According to PBEsol, Ti4CuAgAl6 (C2/m) has a bulk modulus B_0 of 121 GPa.
At the PET-MAD-S 1.6 (machine-learned potential) level, Ca3Sn2GeTe6 (P1) shows a bulk modulus B_0 of 34 GPa.
At the PBEsol level, Al2CS (P-4m2) shows a bulk modulus B_0 of 118 GPa.
According to r2SCAN, Ni3PdSi8 (Pm-3m) has a bulk modulus B_0 of 152 GPa.
According to LDA, ordered ZrS1.5Te0.5 (P3m1) has a bulk modulus B_0 of 38 GPa.
At the BEEF-vdW level, ordered Sc0.5Ga0.25Al0.25N (P4/mmm) shows a bulk modulus B_0 of 196 GPa.
At the PET-MAD-S 1.6 (machine-learned potential) level, ordered Mg0.2Zn0.8Se (I-4m2) shows a bulk modulus B_0 of 58 GPa.
At the PBEsol level, Lu3Zn2Ga (P4/mmm) shows a bulk modulus B_0 of 76 GPa.
At the MACE-MPA-0 (machine-learned potential) level, Hf3BN (R3m) shows a bulk modulus B_0 of 137 GPa.
At the EAM (force field) level, TiTaWMo (Pmmm) shows a bulk modulus B_0 of 214 GPa.
According to rVV10, P2Te2S (R-3m) has a bulk modulus B_0 of 40 GPa.
At the PET-OMat-S (machine-learned potential) level, NbTaAl (Imma) shows a bulk modulus B_0 of 155 GPa.